First-principles data

Crystal  Method  Mean Bader basin volume (Pb) [Å³]  Mean Bader basin volume (As) [Å³]  Mean Bader basin volume (S) [Å³]
gratonite Pb$_{9}$As$_{4}$S$_{15}$  r²SCAN+rVV10  24.8  20.9  27.0